{"formula": "silanol-terminated SiO₂(101) in the α-cristobalite structure, αOH = 4.9 OH/nm² (single silanols only)", "case": "reaction O-H* + Ni(iPr-amd)2 → O-Ni(iPr-amd)* + HiPr-amd (first ligand exchange; iPr-amd = N,N'-diisopropylacetamidinato), 1.63 nm² cell", "xc": "RPBE//r2SCAN+rVV10", "remark": "r2SCAN+rVV10 missed its lab check on barriers; a spin crossing wasn't calculated; the path was followed in a higher electronic state; the saddle covers only part of the step", "activation barrier (from the adsorbed state) [eV]": 0.70, "transition-state energy (relative to the separated reactants) [eV]": 0.92, "reverse barrier (from the adsorbed products) [eV]": 0.19, "overall barrier (largest rise from any state to a later one, desorption included) [eV]": 0.92}